Computed values

With DFT (r2SCAN), we obtain for the point defect Li_{i} in tantalum in P42/mnm, No. 136 a q_Bader(Li) of 0.76 e, a local magnetic moment on Li of 0 μB, a relaxation volume ΔV_rel of 10.5 Å³ and a closest Li-Ta contact of 2.25 Å.
Calculations on the reaction Si3H8* → SiH3SiHSiH3* + H* on Ni-terminated δ-Ni2Si(100) (axes b < a < c) precovered with 2.9 CH2CHCH2 per nm² (1.05 nm² cell) with optB88-vdW//rev-vdW-DF2 (remark: the same calculation in rev-vdW-DF2 missed its lab check on clean surfaces' barriers; the layer rearranges into a higher form than its reference, and a lower one may exist; an adsorbate has partly split; it may split as it lands) yield a transition-state energy relative to the adsorbed reactant of 0.25 eV.
Calculations on an O atom (bonded to 1 In and 2 Ga at 1.83 to 2.16 Å) in amorphous In-Ga-O with In:Ga = 1:2 (melt-quench model no. 3, without defects) with HSE06 on r²SCAN geometries (remark: such values missed their lab check; a learned potential made the glass; the sign means little, as η is near 1) yield a ¹⁷O NMR quadrupolar coupling parameter C_Q of 4.67 MHz.
With rev-vdW-DF2, we obtain for CH2C on the (111) surface of iridium precovered with 3.9 carbon atoms per nm² (supercell area of 1.03 nm²) (remark: this method missed its lab check on clean surfaces; the search may have missed a lower arrangement of the layer) a formation energy (reference species: CH4(g), H2(g)) of 1.83 eV and an adsorption energy penalty vs. the clean surface (positive = weaker binding) of 0.49 eV.
Calculations on splitting of chemisorbed CH3CH(CH3)CH3 into adsorbed CH3CH(CH2)CH3 and a hydrogen adatom on Al-terminated Ni2Al3(10-11) with optB88-vdW//rev-vdW-DF2 (remark: the same calculation in rev-vdW-DF2 missed its lab check) yield a transition-state energy relative to the adsorbed reactant of 1.24 eV and a transition-state level on the energy profile, with the gas-phase reactant as zero of 0.77 eV.
With hybrid DFT (HSE06), we obtain for W migration by the interstitial mechanism in cubic Y2O3 in Ia-3 (path: the lowest for long-range travel, charge +2) (remark: the supercell may bias an open shell's anisotropy; not checked against measurements) a lowest principal value of the elastic dipole difference, saddle point minus orientation-averaged ground state (positive = expansive) of -7.7 eV, a middle principal value of the elastic dipole difference between the transition state and the orientational average of the ground state, positive for expansion of 9.4 eV and a largest principal value of the saddle-point elastic dipole tensor relative to the orientationally averaged ground-state dipole tensor (positive for lattice expansion) of 13.4 eV.
Calculations on palladium diffusing by the vacancy mechanism in Ru-Ti compound RuTi in Pm-3m, No. 221 (Ti-site species + V_Ti pair, chemical-potential range cut off by elemental precipitation or spontaneous vacancies, stability against other compounds not imposed) with DFT (r2SCAN) (remark: this method missed its lab check; may not be converged with the cell's size; an upper bound; diffusion in real samples may be far faster) yield a diffusion activation energy at the equilibrium vacancy concentration under Ru-rich conditions of 4.99 eV and a diffusion activation energy at the equilibrium vacancy concentration under Ti-rich conditions of 6.69 eV.
Calculations on the reaction Br(g) → Br(surface) on Br adsorbed on clean Si(111)-2×2 (adatom and rest-atom structure), 11.7 atoms/nm² (1.53 nm² supercell) with HSE06//r²SCAN+rVV10 (remark: r2SCAN+rVV10 missed its lab check on metals; a rebuilt layer, which a real surface needn't reach; this coverage is unstable against its neighbours, or a lower structure was missed) yield a cumulative average reaction energy up to this coverage, starting from zero of -2.71 eV.
Calculations on an ordered monolayer of the carboxylic acid C12H22O2 (R-COOH → RCOO* + ½ H2, R = undec-10-enyl) on pristine Al(111) with r²SCAN+rVV10 on rev-vdW-DF2 geometries (remark: this kind of calculation missed its lab check) yield a surface coverage that minimizes the energy per molecule (out of 3.63, 4.15 and 4.84) of 4.15 molecules/nm².
With DD-PBE0 on HSE06 geometries, we obtain for the point defect Rh_{i} in 4H-silicon carbide (4H polytype, charge +2, spin 1/2, about Cs symmetry, nucleus: Rh with 6 C at 2.16 to 2.32 Å and 5 Si at 2.16 to 2.63 Å, part of the defect and with the most spin) a site spin magnetisation (Voronoi-cell integration) of 0.501 electrons.
Calculations on gaseous Rh(CH3C(O)O)Cl2 with ωB97M-V//ωB97X-D3(BJ) yield a singlet–triplet gap (ES − ET) of 7.2 kJ mol⁻¹.
With HSE06 on r²SCAN+rVV10 geometries, we obtain for Br_S-doped HfS2 (P-3m1) at 5.56% site fraction, 1.7×10²¹ Br/cm³ (neutral dopants periodically arranged in the layered bulk, cell fixed to the undoped r2SCAN+rVV10 one, spin-orbit interaction omitted) (remark: not checked against measurements; unreliable, as the coarse k-mesh may polarize the carriers falsely) a magnetic moment per dopant atom of 0.89 μB, a site-projected magnetic moment of Br of 0.00 μB and a magnetic moment μNN on the neighbors of Br of 0.20 μB.
Calculations on an O atom (in a molecule with no bond to the surface; bonded to H and C; accepting an H bond from O, donating an H bond to O; one of 2 alike) of intact adsorbed ethylene glycol on α-cristobalite SiO2(101) surface with 4.9 single silanol groups per nm² (adsorbate coverage of 0.61 per nm²) with r²SCAN on r²SCAN+rVV10 geometries yield a ground-state Bader charge of O of -1.23 e, an O Bader charge (core-hole state, incl. hole charge) of -0.73 e, a Bader electrons gained by the adsorbate upon core-hole creation (overestimates the charge transfer) of 0.11 and a peak-to-peak variation of the initial-state oxygen 1s shift among like atoms of 0.10 eV.
Calculations on a substrate-free layer, 1.3 nm thick, parallel to the (110) plane of scandium trialuminide in Pm-3m, No. 221 (9-atomic-layer slab, Al termination on both surfaces, ordered N overlayer adsorbed on the upper one at a coverage of 4.2 atoms/nm², 300 K, current ∥ [001]) with RPBE on rescaled r²SCAN geometries (remark: not checked against measurements) yield a ballistic electrical conductance per unit transverse length of 7.79 G₀/nm, a Sharvin conductance per unit area of 0.458 ×10¹⁵ S/m², a (G_bal/A)/(G_bal/A)_bulk of 0.799, a ratio of electrical conductivity to that of the bulk for a common constant relaxation time of 0.511 and a ballistic conductance normalized to the clean-film value in the same crystallographic direction of 0.755.
Calculations on an ordered monolayer of the silanetriol C10H7F17O3Si (O-H* + R-Si(OH)3 → O-Si(OH)2R* + H2O, R = 1H,1H,2H,2H-perfluorodecyl) on hydroxylated α-Al2O3(1-102) with 4.1 μ1-OH and 4.1 bridging OH per nm² (2-molecule cell, 2.74 molecules/nm²) with BEEF-vdW on rev-vdW-DF2 geometries (remark: not checked against measurements; the silanes aren't cross-linked) yield a monolayer formation energy per molecule from the uncoated substrate and the vapor (negative values favorable) of -2.27 eV.
With r²SCAN ΔSCF on r²SCAN+rVV10 geometries, we obtain for an F atom (bonded to Ga and In of the surface) of reacted NF3 (split into F2N (on As) and F (on Ga and In)) on bare In0.5Ga0.5As(110) surface (adsorbate coverage of 0.69 per nm²) (remark: not checked against measurements; the alloy is an ordered stand-in; other products may be lower) a F 1s core-electron binding energy shift (ΔCEBE) relative to F bound to N in an isolated NF3 molecule of -5.51 eV, an initial-state term of ΔEB(F 1s) relative to F attached to N in NF3 gas of -2.59 eV and a F 1s BE shift due to final-state effects, referenced to F bound to N in NF3 vapor of -2.92 eV.